First-principles data

r²SCAN+rVV10 shifted to the HSE06 gap gives C12H11NO6 in P-1, #2 a principal refractive index at 589 nm (36° from b) of 1.56, a refractive index at 589 nm at 53° to the c axis of 1.90 and a refractive index at 589 nm at 41° to the c axis of 2.34.

r²SCAN shifted to the HSE06 gap gives Ca5As2OS in Cmc2_1, #36 an index of refraction for a-polarized light (589 nm) of 2.92, a RI at 589 nm (along b) of 2.74 and a refractive index nc at 589 nm of 2.86.

r²SCAN+rVV10 shifted to the HSE06 gap gives C12H10CdN2O4 in I4_122, #98 a refractive index at 589 nm (E ⊥ c) of 1.85 and a refractive index nc at 589 nm of 1.58.

r²SCAN+U shifted to the HSE06 gap gives SmMn(SeO3)2Cl in P-1, #2 a principal refractive index at 589 nm (56° from b) of 1.87, a principal refractive index at 589 nm (34° from b) of 1.88 and a refractive index at 589 nm at 25° to the c axis of 1.91.